| Compound | Symmetry | System | Theory | Surface energy per unit area [J m-2] |
|---|---|---|---|---|
| Ta3Mo | C2/m, monoclinic | (100) surface, 4.6 Å film | r2SCAN | 2.8 |